First-principles data

Crystal	Space group	System	Functional	Remark	Result
unmodified ZrN (100) surface	-	ordered monolayer of the thiol C8H18S (R-SH → RS* + ½ H2, R = octyl), 4.77 molecules/nm², 1 per cell	BEEF-vdW on rev-vdW-DF2 geometries	this kind of calculation missed its lab check; such changes were mostly too negative	change in work function on coating 0.99 eV
amorphous InGaZnO_x (In/Ga/Zn molar ratio 3/1/2)	-	H atom (neighbours In at 1.89 Å (which has 4 O), In at 1.91 Å (5 O); nearest O at 2.33 and 2.35 Å) at an O vacancy with one H 3.6 Å away (charge 0; as H on metal; the missing O was bonded to 3 In and 1 Ga; the metals nearest to the vacant site are Zn at 1.7 Å, Ga at 1.8 Å, In at 2.5 Å, Zn at 2.9 Å and Zn at 3.5 Å)	HSE06 on r2SCAN geometries	not checked against measurements; a learned potential made the glass; this form is never the stable one in HSE06	isotropic ¹H hyperfine coupling 17.2 MHz; principal ¹H hyperfine value (smallest in size) 16.4 MHz; principal ¹H hyperfine value (middle in size) 16.6 MHz; principal ¹H hyperfine value (largest in size) 18.5 MHz
Te at the Cu(111)/Ru(0001) coincidence interface	-	minimum-energy site, one solute / 0.72 nm², 13:12 surface supercell match, θ = 16.1°, Ru strains -2.7% and -2.7%	DFT (r2SCAN)	an idealized interface, with no sites tried inside the Ru	shortest Te-Cu distance from the solute 2.52 Å; shortest Te-Ru distance from the solute 2.60 Å; Bader charge of the Te solute -0.06 e; Voronoi volume of the Te solute 13.6 Å³
ordered Ga0.25Al0.75P	P-43m	Na_Ga center, alloy with an ordered atomic arrangement	DFT (r2SCAN)	-	Bader charge of the Na atom (defect charge +1) 0.79 e; Bader charge of the Na atom (defect charge 0) 0.79 e; Bader charge of the Na atom (defect charge -2) 0.79 e
gas-phase reaction Mo(CO)5(PF3) → Mo(CO)5 + PF3	-	-	a collision-limit estimate on PBE0-D3(BJ)	not checked against measurements	log10 of an upper bound on the high-pressure rate constant in s⁻¹ (200 °C) 1.1; log10 of an upper bound on the high-pressure rate constant in s⁻¹ (300 °C) 4.2; log10 of an upper bound on the high-pressure rate constant in s⁻¹ (400 °C) 6.3
amorphous HfO2 with 6.7 OH per nm²	-	band of the Mo-O stretch of O bonded to Mo (one mode per cell) at the reacting site after the step O-H* + MoO2Cl2 → O-MoO2Cl* + HCl, 1.2 nm² cell	DFT-PBEsol	such values missed their lab check in r2SCAN+rVV10; one small patch, and a learned potential made the glass; the product may have lower forms	harmonic wavenumber 1002 cm-1
H-terminated Ge(110) (one H per surface Ge atom)	-	etch step (*Ge)(*GeH)2GeBr + HBr(g) → (*GeH)2GeBr2 + *GeH (HBr breaking the Ge-Ge back bond), 1.36 nm² slab model	rev-vdW-DF2//r2SCAN+rVV10	not checked against measurements	adsorption energy before reaction (negative if bound) -0.23 eV; reaction energy (from the separated reactants to the product) -0.26 eV
Ta2AlC	P63/mmc	vacancy-mediated germanium diffusion, substitutional on the Al site, paired with V_Al	optB86b-vdW on r2SCAN geometries	not checked against measurements	solute-vacancy binding energy (positive if they attract) 0.22 eV
vacant O site near the interface of orthorhombic-phase HfO2(100) on amorphous SiO2	-	within a-SiO2, 5.9 Å beyond interface 2, first shell of 2 Si	HISS	one site in one model; shallow levels aren't counted	stable charge with the Fermi level at the VBM of orthorhombic HfO2 2 e; stable charge with the Fermi level at the CBM of orthorhombic HfO2 0.00 e
gaseous Hf(MeCp)(NMe2)3	-	name: tris(dimethylamido)(methylcyclopentadienyl)hafnium	G0W0@ωB97X-D3(BJ)//ωB97X-D3(BJ)	not checked against measurements	binding energy of occupied level 13 (counted from the highest, with levels of like energy grouped) 15.0 eV; binding energy of occupied level 14 (counted from the highest, with levels of like energy grouped) 15.3 eV; binding energy of occupied level 15 (counted from the highest, with levels of like energy grouped) 15.6 eV; binding energy of occupied level 16 (counted from the highest, with levels of like energy grouped) 16.7 eV; binding energy of occupied level 17 (counted from the highest, with levels of like energy grouped) 17.6 eV; binding energy of occupied level 18 (counted from the highest, with levels of like energy grouped) 18.0 eV
a-Si3N4 with F and NH in a rearranged structure, after HF adsorption at 1.7 per nm²	-	A = 1.16 nm² per surface cell	r2SCAN+rVV10	a rebuilt layer, which a real surface needn't reach; one patch of a glass that a learned potential made	mean Bader charge (added F bonded to 1 Si) -0.87 e; mean F-Si bond length (added F bonded to 1 Si) 1.578 Å
rock-salt magnesia	-	B_Mg-V_Mg, charge 0, spin 1/2, about Cs symmetry, nucleus: O with 5 Mg at 2.02 to 2.07 Å, 3.06 Å from the atom with the most spin, mean of 2 alike	r2SCAN on HSE06 geometries	HSE06, which gave the structure, may spread the hole too far	quadrupole coupling eQVzz/h of ¹⁷O 0.94 MHz; net spin on the atom (in its Voronoi cell) 0.068 electrons
tantalum migration along a Σ5 [001](210) symmetric tilt grain boundary of bcc-Mo	-	-	DFT-PBEsol	the same calculation in r2SCAN missed its lab check; may depend on the cell's width	energy of the pair of substitutional Ta and a vacancy on Mo sites above the most stable state of Ta there 0.50 eV
rearranged amorphous InGaZnO4 with OH	-	recoil ejection of Zn from the surface, kick along the outward normal to the Zn atom, which has 4 Zn-O bonds to the surface and lies 1.66 Å below the highest atom, 1.16 nm² cell at 0 K, one trajectory after a recoil of 14.99 eV, the departing fragment being the kicked atoms with any ligands that hung on them, less any that have broken away	r2SCAN molecular dynamics	a learned potential made the glass	rise of the departing fragment (at 8.13 fs) 0.54 Å; rise of the departing fragment (at 16.71 fs) 1.07 Å; rise of the departing fragment (at 24.19 fs) 1.51 Å; rise of the departing fragment (at 33.19 fs) 2.00 Å; rise of the departing fragment (at 43.69 fs) 2.51 Å; rise of the departing fragment (at 55.69 fs) 3.01 Å
the gas-phase protolysis WBr5 + N2H4 → W(NH2NH)Br4 + HBr	-	-	ωB97X-D3(BJ)	-	reaction entropy at 298 K and 1 bar -18.8 J/(mol K); zero-point contribution to the reaction enthalpy -10.7 kJ/mol
Zn/InP(110) (single adatom, bare surface)	-	-	r2SCAN+rVV10	this method missed its lab check on metal adatoms; the adatom is metastable, as it's lower once it enters or rearranges the surface	adsorption energy from the free atom (negative if bound) -1.105 eV
gas-phase dissociative ionization e⁻ + SnCl2(PMe3) → SnCl2⁺ + PMe3 + 2 e⁻	-	-	CCSD(T)//ωB97X-D3(BJ)	not checked against measurements	thermochemical threshold energy at 0 K 11.08 eV
amorphous InGaZnO_x (In/Ga/Zn molar ratio 1/2/1)	-	O atom (bonded to 1 In and 2 Ga; 3.62 Å from the defect) at an O vacancy holding one H (charge +1; as H on metal; the missing O was bonded to 1 In and 2 Ga; nearest metals Ga at 1.8 Å, Ga at 2.2 Å, In at 3.3 Å, In at 3.4 Å and Ga at 3.5 Å)	DFT (r2SCAN)	such values missed their lab check; a learned potential made the glass	quadrupole coupling C_Q of ¹⁷O 4.70 MHz; field-gradient asymmetry η 0.65
reaction ZrF4(g) + 4 SiH4(g) → ZrSi2(s) + 2 SiF2(g) + 8 H2(g)	-	-	RPBE//rev-vdW-DF2	this method missed its lab check, putting depositions too far uphill	electronic reaction energy 2.80 eV; reaction free energy with each gas at 1 bar (200 °C) -0.18 eV; reaction free energy with each gas at 1 bar (300 °C) -0.74 eV; reaction free energy with each gas at 1 bar (400 °C) -1.31 eV
monoclinic ZrO2	P21/c	Sr on Zr's site next to a vacancy of O, charge +1, spin 1/2, on the O site with 3 Zr at a mean 2.09 Å, about C1 symmetry, nucleus: Sr with 7 O at 2.29 to 3.01 Å, part of the defect, 4.24 Å from the atom with the most spin	hybrid DFT (HSE06)	this charge is never the stable one; the isotropic part lacks core polarization	isotropic ⁸⁷Sr hyperfine coupling a -3.31 MHz; axial ⁸⁷Sr hyperfine coupling b (A∥ = a + 2b) -1.58 MHz
breaking of the silicon–silicon bond in Si(OH)3-Si(SiH3)2GeH3 (a molecular model of SiGe) by the F⁻ ion in water	-	plus 3 explicit H2O, etchant conc. 1 M, proceeding associatively	ωB97M-V/C-PCM//B3LYP-D4	this method missed its lab check	Gibbs energy of the product complex relative to the separated reactants (25 °C) -69.7 kJ/mol
gas-phase dissociative ionization e⁻ + RuH(hfac)(CO)2 → Ru(hfac)(CO)2 + H⁺ + 2 e⁻	-	hfac: hexafluoroacetylacetonato	B2GP-PLYP-D3(BJ)//ωB97X-D3(BJ)	not checked against measurements	thermochemical threshold energy at 0 K 16.44 eV
C-type yttrium(III) oxide	-	Zr_Y-O_i, ground-state structure at each charge state q	DD-r2SCAN	not checked against measurements	transition level above valence band (-1/-2) 6.35 eV; pressure coefficient of the transition level's height above the valence band (-1/-2) 23 meV/GPa; pressure coefficient of the transition level's depth below the conduction band (-1/-2) 6 meV/GPa
2H-WS2	P63/mmc	Nb on W's site next to a vacancy of S, 2H polytype, at the measured lattice, charge -1, atom: S with 2 W at 2.37 Å and 1 Nb at 2.42 Å, 2.4 Å from the defect	DFT (r2SCAN)	-	Bader charge of S (ground state) -0.75 e; change in the Bader charge of S (from the perfect crystal) -0.07 e
ordered In0.25Al0.75P	P-43m	N_i center, ordered alloy, under the most favorable growth conditions for the defect, Δμ_N = -1.76 eV relative to the elemental phase	r2SCAN with HSE06 band edges	a lower state may be missing; not checked against measurements	formation energy with Fermi level at valence band top (charge +2) 2.76 eV; formation energy with Fermi level at valence band top (charge +1) 2.90 eV; formation energy with Fermi level at valence band top (charge 0) 3.51 eV; formation energy with Fermi level at valence band top (charge -1) 4.91 eV; formation energy with Fermi level at valence band top (charge -2) 8.19 eV; formation energy with Fermi level at valence band top (charge -3) 10.10 eV
N2H4* → 2 NH2* on PF3-precovered Rh(111) (3.0 PF3/nm²)	-	lateral cell area: 1.01 nm²	harmonic transition-state theory on optB88-vdW//rev-vdW-DF2	the same calculation in rev-vdW-DF2 missed its lab check on clean surfaces' barriers; any barrier to entering the layer is left out	log10 of the reaction probability per collision from the gas (300 °C, if the layer doesn't block it) 0.0
ruthenium monoaluminide (RuAl)	Pm-3m	vacancy-mediated niobium diffusion, starting from Nb_Ru + V_Ru, lowest-energy pair with Nb moved to the Al site	RPBE on r2SCAN geometries	the same calculation in r2SCAN missed its lab check; an upper bound	activation energy of diffusion at a fixed vacancy concentration 2.04 eV
gallia (Ga2O3)	R-3c	corundum prototype, shear system (0001)[2-1-10], all other strains free to relax	DFT-PBEsol	-	true shear stress (at 1.4% shear strain) 1.10 GPa; true shear stress (at 3.5% shear strain) 2.72 GPa; true shear stress (at 7% shear strain) 5.30 GPa; true shear stress (at 10.5% shear strain) 7.52 GPa; true shear stress (at 12.2% shear strain) 8.40 GPa; true shear stress (at 14% shear strain) 9.08 GPa
individual Cu atom on the (100) surface of Pt	-	-	transition-state theory on r2SCAN+rVV10	this method missed its lab check on barriers; the prefactor is assumed, and may be tenfold off	rate per path of exchange with a surface atom (25 °C) 0.14 s⁻¹; rate per path of exchange with a surface atom (100 °C) 70 s⁻¹; rate per path of exchange with a surface atom (250 °C) 84000 s⁻¹; rate per path of exchange with a surface atom (400 °C) 4.3e+06 s⁻¹
nickel disilicide (NiSi2)	Fm-3m	random substitution of silicon by copper, 2.9 defects per 100 lattice sites, i.e. 4% of the Si sublattice	DFT-PBEsol	-	density of states at the Fermi level 0.28 states/(eV atom)
gaseous Te(NH2)(NHtBu)	-	name: amido(tert-butylamido)tellurium	ωB97X-D3(BJ)	-	shortest Te-N distance (center to ligand) 1.990 Å; longest Te-N distance (center to ligand) 2.005 Å; N-Te-N angle 106 degrees
unmodified AlN (10-10) surface	-	ordered monolayer of the thiol C2H6S (R-SH → RS* + H*, R = ethyl, H* on a surface anion)	BEEF-vdW on rev-vdW-DF2 geometries	this kind of calculation missed its lab check	packing density with the lowest energy per molecule (out of 2.59, 3.24 and 4.32) 3.24 molecules/nm²